First-principles data

At the HSE level, the (10-17) facet of ordered Mg0.5Cd0.5O in R-3m (terminated by a half-occupied layer of Cd over O, from the bulk band edges) shows an electron affinity χ of 2.5 eV. At the HSE level, the (1 1 0) facet of double perovskite LuBa2SbO6 (terminated by 2 O over Ba2LuSbO2, from the bulk band edges) shows an electron affinity χ of 1.5 eV. According to HSE, the (0 1 1) facet of Au2BaSiTe4 in I222 (terminated by a half-occupied layer of Ba over Te, from the bulk band edges) has an electron affinity χ of 3.1 eV. At the r²SCAN level, the (1 0 2) facet of VAgF6 in P42/mcm (terminated by F over F and F, from the bulk band edges) shows an electron affinity χ of 6.8 eV. At the r2SCAN+rVV10 level, the (1 1 0) facet of ordered ZnSnAs1.5P0.5 in C2 (terminated by a half-occupied layer of As over Zn, As and Sn, from the bulk band edges) shows an electron affinity χ of 4.0 eV. According to HSE, the (1 0 0) facet of MgTm2Se4 spinel (terminated by a half-occupied layer of Mg over Tm2Se4, from the bulk band edges) (remark: 4f levels left out) has an electron affinity χ of 3.7 eV. At the HSE level, the (1 1 -1) facet of ordered Ga0.75Al0.25N in Cm (terminated by Ga2N2 over GaAlN2, from the bulk band edges) shows an electron affinity χ of 2.7 eV. At the r²SCAN level, the (10-14) facet of MgCN2 in R-3m (terminated by N over MgC, from the bulk band edges) shows an electron affinity χ of 2.0 eV. At the r2SCAN+rVV10 level, the (0 1 1) facet of C7H6CuMo2N4O7 in P-1 (terminated by O (out of OH2) over 2 H (out of OH2) and N, from the bulk band edges) shows an electron affinity χ of 5.3 eV. According to HSE, the (1 1 -1) facet of InCuTeS in Cc (terminated by Cu over Te, from the bulk band edges) has an electron affinity χ of 4.4 eV. At the HSE level, the (0001) facet of RbCdCO3F in P-6m2 (terminated by RbF over CdCO3, from the bulk band edges) shows an electron affinity χ of 1.5 eV. At the HSE level, the (0 1 1) facet of PbS in Pnma (terminated by Pb over S, from the bulk band edges) shows an electron affinity χ of 3.3 eV. Experiment gives PbS (Fm-3m) an electron affinity of 4.6 eV (300 K).